Computed values

Compound	Symmetry	Case	Method	Binding energy E_b of one inserted O atom [eV]	V(host + one O atom) − V(host) [Å³]	Change in total magnetic moment of the cell on adding one O atom [Bohr magnetons]
Sc₅Zr₃N₈	R3̄m	O interstitial defect	r2SCAN	0.42	12.7	0.00
Zr₅Ge₂Sb₂	Cmce	O interstitial defect	r2SCAN	2.72	2.1	0.00
Cd₅ZnO₆	C2/m	O self-interstitial	r2SCAN	-1.28	14.5	0.00
Zr2InN	P63/mmc	interstitial O	r2SCAN	3.31	9.9	0.00
Ru2Si3	Pbcn	interstitial O	r2SCAN	0.06	9.6	0.00
Sc₅TaN₆	C2/m	O interstitial defect	r2SCAN	0.34	13.6	0.00
Zr₃Zn₂O	P4₁32	O self-interstitial	r2SCAN	3.63	10.7	-1.27
ordered Hg₀.₂Cd₀.₈Te	R3m	O interstitial defect	r2SCAN+rVV10	0.32	10.0	0.00
Sc₂ZrN₃	Immm	O interstitial defect	r2SCAN	0.25	12.7	0.00
Hf2MoPd	P4/mmm	interstitial O	r2SCAN	3.45	7.0	0.00
MoRu3	P-6m2	interstitial O	r2SCAN	0.73	7.7	0.00
Pd₉Si₂	Pnma	O interstitial defect	PBEsol	-0.22	10.2	0.00